First-principles data

Q: What does r²SCAN give for Ga4NP2Sb (R3m)?
A: The enthalpy of formation is -0.17 eV per atom.